At the r2SCAN+rVV10 level, 1T'-MoTe₂(001) with a cubic NiAl(111) overlayer shows a work of separation of 1.15 J/m², a shortest distance across of 2.47 Å and a contact potential of -0.342 eV. According to r2SCAN+rVV10, Cmcm Gd3NbO7(100) on P-4m2 Ga2AsP(112) [zincblende (110)] has a work of separation of 1.23 J/m², a shortest distance across of 1.84 Å and an interface dipole of -2.63 eV. At the r2SCAN+rVV10 level, Fm-3m NbN(100) on I4/mmm Ba2ZrS4(001) (remark: this method failed a lab check: work of separation) shows a work of separation of 0.960 J/m². According to r2SCAN+rVV10, F-43m ZnS(110) on Fm-3m HgF2(110) has a work of separation of 1.47 J/m², a shortest distance across of 1.96 Å and an interface dipole of 0.590 eV. According to r2SCAN+rVV10, orthorhombic BaTiO₃(100) with a bcc V(100) overlayer (remark: this method failed a lab check: work of separation) has a work of separation of 3.86 J/m². At the r2SCAN+rVV10 level, tetragonal Cu₂ZnGeS₄(001) with an orthorhombic GeSe(001) overlayer shows a work of separation of 0.420 J/m², a shortest distance across of 2.39 Å and an interface dipole of -0.270 eV. According to r2SCAN+rVV10, cubic Fe(100) with a η′-Cu₆Sn₅(110) overlayer has a work of separation of 2.89 J/m², a shortest distance across of 2.46 Å and a contact potential of 0.621 eV. According to r2SCAN+rVV10, P63/mmc ScTe(10-11) on Im-3m W(110), fit 2 has a work of separation of 2.77 J/m², a shortest distance across of 2.67 Å and a contact potential of -1.46 eV. At the r2SCAN+rVV10 level, Pna21 MgSiN2(010) on Pnma Sr2Sn(100) shows a work of separation of 0.964 J/m², a shortest distance across of 2.46 Å and an interface dipole of 0.461 eV. According to r2SCAN+rVV10, cubic CdF₂(111) with a zircon-type ZrSiO₄(100) overlayer has a work of separation of 1.11 J/m², a shortest distance across of 2.13 Å and an interface dipole of 0.772 eV. According to r2SCAN+rVV10, TiO₂(110) (P4₂/mnm) with a trigonal Sm₂O₂S(0001) overlayer, fit 2 has a work of separation of 0.467 J/m², a shortest distance across of 2.53 Å and an interface dipole of 0.207 eV. According to r2SCAN+rVV10, cubic SrSe(100) with a triclinic HfZrO₄(001) [baddeleyite (001)] overlayer, fit 2 has a work of separation of 0.683 J/m², a shortest distance across of 2.48 Å and an interface dipole of 0.920 eV. At the r2SCAN+rVV10 level, fcc Cu(111) with a L12 NbRh₃(111) overlayer, fit 3 shows a work of separation of 3.87 J/m², a shortest distance across of 2.44 Å and a contact potential of 0.330 eV. According to r2SCAN+rVV10, tetragonal SnO₂(110) with a cubic Li₂S(110) overlayer, fit 2 has a work of separation of 0.952 J/m², a shortest distance across of 1.87 Å and an interface dipole of -1.46 eV. At the r2SCAN+rVV10 level, Fd-3m LaPt2(100) on Fm-3m TiN(100) shows a work of separation of 1.62 J/m², a shortest distance across of 2.16 Å and a contact potential of 1.14 eV. At the r2SCAN+rVV10 level, tetragonal AgInSe₂(101) with an orthorhombic BaZnOS(110) overlayer shows a work of separation of 1.09 J/m², a shortest distance across of 2.04 Å and an interface dipole of -0.900 eV. According to r2SCAN+rVV10, cubic ScNiBi(110) with a cubic GaP(110) overlayer has a work of separation of 1.42 J/m², a shortest distance across of 2.24 Å and an interface dipole of 0.775 eV. According to r2SCAN+rVV10, cubic Mg₂Ge(111) with a fcc Ag(111) overlayer (remark: this method failed a lab check: work of separation) has a work of separation of 1.25 J/m². At the r2SCAN+rVV10 level, orthorhombic Ta₃N₅(001) with a GaSe(0001) (P6₃/mmc) overlayer shows a work of separation of 0.425 J/m², a shortest distance across of 2.98 Å and an interface dipole of -0.493 eV. At the r2SCAN+rVV10 level, R-3m Sb(0001) on Fm-3m DyH2(111) shows a work of separation of 0.829 J/m², a shortest distance across of 3.04 Å and a contact potential of 1.11 eV. At the r2SCAN+rVV10 level, hexagonal VP(101̄0) with a hcp Os(101̄0) overlayer shows a work of separation of 4.49 J/m², a shortest distance across of 2.30 Å and a contact potential of 0.274 eV. According to r2SCAN+rVV10, tetragonal NdOBr(001) with a fcc Au(100) overlayer (remark: this method failed a lab check: work of separation) has a work of separation of 0.410 J/m². According to r2SCAN+rVV10, cubic InP(110) with a monoclinic HfSe₃(101̄) overlayer has a work of separation of 0.602 J/m², a shortest distance across of 2.31 Å and an interface dipole of 1.12 eV. According to r2SCAN+rVV10, tetragonal CuInSe₂(110) with an orthorhombic SiSe₂(010) overlayer has a work of separation of 0.153 J/m², a shortest distance across of 3.37 Å and an interface dipole of -0.214 eV.